Computed values

Within rev-vdW-DF2, CCHCHC(C)CHC on Ir(111) is found to have a shortest adsorbate-to-substrate C–Ir bond distance of 2.00 angstrom and a d_max(C-C) within the adsorbate of 1.49 angstrom.